First-principles data

At the DFT (r2SCAN) level, an O atom (bonded to 1 In, 1 Ga and 1 Zn; 1.94 Å from the defect) at interstitial H (charge +1; as a hydroxyl; nearest metals Ga at 2.5 Å, In at 2.6 Å, In at 2.6 Å, In at 2.8 Å and Zn at 3.2 Å) in amorphous mixed oxide of indium, gallium and zinc in the atomic proportions 2:3:1 (remark: such values missed their lab check; a learned potential made the glass; includes a lasting rearrangement of the glass) shows a ¹⁷O quadrupole coupling C_Q (eQV_zz/h) of -5.15 MHz and an electric field gradient asymmetry parameter of 0.36. According to LAK on r2SCAN geometries, an O atom (bonded to 2 In and 1 Zn at 2.06 to 2.17 Å) in amorphous mixed oxide of indium, gallium and zinc in the atomic proportions 2:1:3 (sample 7, generated by quenching, no defect introduced) (remark: such values missed their lab check; a learned potential made the glass) has a ¹⁷O quadrupole coupling C_Q (eQV_zz/h) of -1.99 MHz. According to r2SCAN with semicore states, an O atom (bonded to 3 Ga and 1 Zn at 1.88 to 2.18 Å) in amorphous Ga-Zn-O with Ga:Zn = 1:1 (sample 6, generated by quenching, no defect introduced) (remark: such values missed their lab check; a learned potential made the glass) has a ¹⁷O quadrupole coupling C_Q (eQV_zz/h) of 3.65 MHz. At the HSE06 on r2SCAN geometries level, an O atom (bonded to 4 In and 1 Zn; 3.40 Å from the defect) at an O vacancy (charge 0; the missing O was bonded to 2 In, 1 Ga and 1 Zn; nearest metals Zn at 1.5 Å, Ga at 1.7 Å, In at 2.2 Å, In at 2.7 Å and In at 3.2 Å) in amorphous mixed oxide of indium, gallium and zinc in the atomic proportions 3:2:1 (remark: such values missed their lab check; a learned potential made the glass) shows a ¹⁷O quadrupole coupling C_Q (eQV_zz/h) of -1.61 MHz.